## wurtzite-derived N2TiZn
r²SCAN results
remark: signs depend on the cell's orientation
second-order nonlinear coefficient d33: -43.0 pm/V
second-order nonlinear coefficient d32: 24.9 pm/V
second-order nonlinear coefficient d31: 22.2 pm/V

## Ca2O9Rb2Si3 (space group Pc, monoclinic)
r²SCAN results
remark: signs depend on the cell's orientation
second-order nonlinear coefficient d32: -0.77 pm/V
second-order nonlinear coefficient d33: 0.50 pm/V
second-order nonlinear coefficient d31: 0.16 pm/V
second-order nonlinear coefficient d11: 0.13 pm/V
second-order nonlinear coefficient d13: 0.12 pm/V
second-order nonlinear coefficient d12: 0.00 pm/V

## gamma-P3N5 (space group Imm2)
r²SCAN results
remark: signs depend on the cell's orientation
second-order nonlinear coefficient d33: -5.66 pm/V
second-order nonlinear coefficient d32: -3.60 pm/V
second-order nonlinear coefficient d31: 1.91 pm/V

## Sr6Y2Al4O15 (space group C2)
r²SCAN results
remark: signs depend on the cell's orientation
second-order nonlinear coefficient d22: -0.56 pm/V
second-order nonlinear coefficient d23: 0.21 pm/V
second-order nonlinear coefficient d16: -0.02 pm/V
second-order nonlinear coefficient d14: -0.01 pm/V

## Ag(C8H6ON4S)(PF6) (space group Cm)
r²SCAN results
remark: signs depend on the cell's orientation
second-order nonlinear coefficient d12: -27.1 pm/V
second-order nonlinear coefficient d11: -12.4 pm/V
second-order nonlinear coefficient d32: 1.23 pm/V
second-order nonlinear coefficient d31: 1.21 pm/V
second-order nonlinear coefficient d13: 0.63 pm/V
second-order nonlinear coefficient d33: 0.20 pm/V

## Mg2STe (space group R3m, rhombohedral)
r²SCAN results
remark: signs depend on the cell's orientation
second-order nonlinear coefficient d33: 4.83 pm/V
second-order nonlinear coefficient d31: -3.13 pm/V
second-order nonlinear coefficient d22: -2.99 pm/V

## AsS5F (space group P1)
r²SCAN results
remark: signs depend on the cell's orientation
second-order nonlinear coefficient d32: -12.6 pm/V
second-order nonlinear coefficient d13: 12.2 pm/V
second-order nonlinear coefficient d31: 10.3 pm/V
second-order nonlinear coefficient d22: -8.41 pm/V
second-order nonlinear coefficient d14: 3.56 pm/V
second-order nonlinear coefficient d11: 3.05 pm/V

## Ba2In2O5 (space group Pmm2, orthorhombic)
r²SCAN results
remark: signs depend on the cell's orientation
second-order nonlinear coefficient d31: -5.06 pm/V
second-order nonlinear coefficient d32: -3.03 pm/V
second-order nonlinear coefficient d33: 0.09 pm/V

## BaAg2ZrS4 (space group I222)
r²SCAN results
remark: signs depend on the cell's orientation
second-order nonlinear coefficient d14: -22.8 pm/V

## BiMg2ScO6 (space group R3)
r²SCAN results
remark: signs depend on the cell's orientation
second-order nonlinear coefficient d33: 10.6 pm/V
second-order nonlinear coefficient d22: -8.02 pm/V
second-order nonlinear coefficient d31: -3.18 pm/V
second-order nonlinear coefficient d11: 2.76 pm/V

## InTe3Y (space group Ama2, orthorhombic)
r²SCAN results
remark: signs depend on the cell's orientation
second-order nonlinear coefficient d33: -61.4 pm/V
second-order nonlinear coefficient d31: 42.9 pm/V
second-order nonlinear coefficient d32: 15.3 pm/V

## Cr2O7Zn (space group P21, monoclinic)
r²SCAN results
remark: signs depend on the cell's orientation
second-order nonlinear coefficient d22: -3.08 pm/V
second-order nonlinear coefficient d16: -0.58 pm/V
second-order nonlinear coefficient d23: 0.42 pm/V
second-order nonlinear coefficient d14: -0.25 pm/V

## AlLa3S6 (space group Cmc21, orthorhombic)
r²SCAN results
remark: signs depend on the cell's orientation
second-order nonlinear coefficient d33: -6.01 pm/V
second-order nonlinear coefficient d31: 3.97 pm/V
second-order nonlinear coefficient d32: 2.98 pm/V

## ScGeNbO6 (space group P42nm)
r²SCAN results
remark: signs depend on the cell's orientation
second-order nonlinear coefficient d33: -7.28 pm/V
second-order nonlinear coefficient d31: -2.02 pm/V

## AlTe3Y (space group Ama2, orthorhombic)
r²SCAN results
remark: signs depend on the cell's orientation
second-order nonlinear coefficient d33: -27.6 pm/V
second-order nonlinear coefficient d31: 17.7 pm/V
second-order nonlinear coefficient d32: 0.86 pm/V

## Cu3S2Te2V (space group Cmm2, orthorhombic)
r²SCAN results
remark: signs depend on the cell's orientation
second-order nonlinear coefficient d33: -27.5 pm/V
second-order nonlinear coefficient d31: 25.9 pm/V
second-order nonlinear coefficient d32: -2.00 pm/V

## AlAsGaP (space group R3m, rhombohedral)
r²SCAN results
remark: signs depend on the cell's orientation
second-order nonlinear coefficient d33: -35.7 pm/V
second-order nonlinear coefficient d22: 35.0 pm/V
second-order nonlinear coefficient d31: 26.5 pm/V

## C4H12BKO12Sr (space group P1, triclinic)
r²SCAN results
remark: signs depend on the cell's orientation
second-order nonlinear coefficient d31: 0.43 pm/V
second-order nonlinear coefficient d14: -0.36 pm/V
second-order nonlinear coefficient d32: 0.29 pm/V
second-order nonlinear coefficient d22: -0.27 pm/V
second-order nonlinear coefficient d13: -0.18 pm/V
second-order nonlinear coefficient d23: 0.12 pm/V

## HfO8Zr3 (space group P1, triclinic)
r²SCAN results
remark: signs depend on the cell's orientation
second-order nonlinear coefficient d22: 9.04 pm/V
second-order nonlinear coefficient d23: -5.39 pm/V
second-order nonlinear coefficient d16: -3.11 pm/V
second-order nonlinear coefficient d11: 0.31 pm/V
second-order nonlinear coefficient d31: -0.29 pm/V
second-order nonlinear coefficient d33: 0.19 pm/V

## FNZn2 (space group I-42d, tetragonal)
r²SCAN results
remark: signs depend on the cell's orientation
second-order nonlinear coefficient d14: -2.68 pm/V

## LaTiNbO6 (space group C2)
r²SCAN results
remark: signs depend on the cell's orientation
second-order nonlinear coefficient d23: 1.09 pm/V
second-order nonlinear coefficient d14: -0.54 pm/V
second-order nonlinear coefficient d16: 0.52 pm/V
second-order nonlinear coefficient d22: 0.21 pm/V

## Ba4Bi2O (space group I4mm, tetragonal)
r²SCAN results
remark: signs depend on the cell's orientation
second-order nonlinear coefficient d33: 49.0 pm/V
second-order nonlinear coefficient d31: -24.1 pm/V

## hexagonal LiSbZn
r²SCAN results
remark: signs depend on the cell's orientation
second-order nonlinear coefficient d33: -409 pm/V
second-order nonlinear coefficient d31: 42.7 pm/V

## MoS4Se2W2 (space group P3m1, trigonal)
r²SCAN results
remark: signs depend on the cell's orientation
second-order nonlinear coefficient d33: -4.47 pm/V
second-order nonlinear coefficient d22: 2.72 pm/V
second-order nonlinear coefficient d31: 2.15 pm/V